HSE06 ΔSCF on r2SCAN+rVV10 geometries predicts that a surface Zr atom (bonded to 6 O, and to I of the adsorbate; 1.8 Å below the adsorbate-free surface's top heavy atom; one of 2 alike) beside reacted SiH2I2 (split into SiH2 (on O and Zr), I (on Zr) and I (with no bond to the surface)) on hydroxylated monoclinic ZrO2(-111), with 4.5 bridging OH per nm² (coverage 0.75 per nm²) (remark: its lab check passed, but had no case like this; other products may be lower; less sure for a transition metal in a compound) has a Zr 3d5/2 binding energy shift relative to the substrate peak of 0.18 eV.